α-cristobalite SiO2(101) with 4.9 single silanols per nm², band of the Si-O stretch of OH bonded to Si (mixed with the bend of OH bonded to Si; motion of the slab's own bonds; 8 modes per cell) at the reacting site after the step O-SiMe3* + AlCl3 → O-AlCl2* + SiMe3Cl (earlier: SiMe3(NMe2) binds at O-H and loses NMe2 as HNMe2), 1.6 nm² cell by PBEsol (remark: the product may have lower forms) => mean bond distance of the stretching bonds 1.637 Å